Task: estimate the r2SCAN result for Ba2O(O2) (space group #60).
Answer: atomic volume 18.9 Å^3/atom

Task: estimate the r2SCAN+rVV10 result for Hf7Ta2HgGa2C6Bi2 (space group #166).
Answer: atomic volume 16.5 Å^3/atom

Task: estimate the r2SCAN+rVV10 result for Sb4Te3Se3 (space group Cm).
Answer: volumetric mass density 6.11 g cm⁻³, E_hull (compound itself excluded from the hull) 3 meV per atom and cohesive energy Ec 2.89 eV/atom

Task: estimate the LDA result for a (111) slab of actinium tin germanide AcSnGe (space group #63) (alternative termination).
Answer: specific surface energy 0.77 J m-2